First-principles data

When α-cristobalite germanium oxide is calculated with DFT-HSE06, the a is 5.094 Å, the cell parameter along the c axis is 7.221 Å, the theoretical density is 3.708 g/cm^3 and the average nearest-neighbour interatomic distance is 1.736 Å. As measured, GeO2 (P41212) has a = 4.99, c = 7.06 Å (α-cristobalite type). As measured, GeO2 (tetragonal, P42/mnm) has a density of 6.24 g/cm³.

When FeGaMn6O2 (#225) is calculated with rMS-RPBEl (remark: doubtful: it includes the strain energy of another functional's geometry), the formation energy per atom is -0.29 eV/atom.